Computed values

| Formula | Space group | Case | Method | Remark | Result |
|---|---|---|---|---|---|
| the reaction CNH* → CN* + H* on Si/Ti-terminated Ti5Si3(0001) | - | - | harmonic transition-state theory on rev-vdW-DF2 | this method missed its lab check on barriers; the program warned about an electronic state | log10 of the forward rate constant in s⁻¹ (200 °C) 4.1; log10 of the forward rate constant in s⁻¹ (300 °C) 5.8; log10 of the forward rate constant in s⁻¹ (400 °C) 7.0; log10 of the backward rate constant in s⁻¹ (300 °C, per site at unit coverages) -5.7 |
| GaAs | F-43m | nickel interstitial at the Ga-core 30-degree Shockley partial, Burgers vector 1/6⟨112⟩, line along ⟨110⟩, glide plane (111), core structure: glide set, with its core atoms paired along the line, one defect per 16.0 Å of line | DFT (r2SCAN) | - | distance from Ni to its nearest atom (at the core, charge 0) 2.35 Å; Löwdin charge of Ni (at the core, charge 0) 0.52 e; distance of its best site from the core's centre (charge 0) 1.4 Å; excess Voronoi volume of its best site in the clean core (charge 0) 3.6 % |
| gaseous Mn(CO)4 | - | name: tetracarbonylmanganese | ωB97M-V//ωB97X-D3(BJ) | not checked against measurements; the double hybrid and the other functionals disagree | anion vertical detachment energy 2.30 eV |
| low-density amorphous InGaZnO4 (4.75 g/cm³) | - | In atom (neighbours O at 2.12, 2.15, 2.17, 2.20 and 2.23 Å; nearest metal Zn at 3.17 Å; 4.34 Å from the defect) at interstitial H (charge 0; as H on metal; nearest metals Zn at 1.7 Å, Ga at 2.0 Å, Zn at 3.3 Å, Zn at 3.7 Å and In at 3.7 Å) | LAK on r2SCAN geometries | a learned potential made the glass; the structure isn't a minimum in HSE06; the isotropic part lacks core polarization; this form is never the stable one in HSE06 | isotropic ¹¹⁵In hyperfine coupling -52.1 MHz; principal ¹¹⁵In hyperfine value (smallest in size) -51.3 MHz; principal ¹¹⁵In hyperfine value (middle in size) -52.4 MHz; principal ¹¹⁵In hyperfine value (largest in size) -52.6 MHz |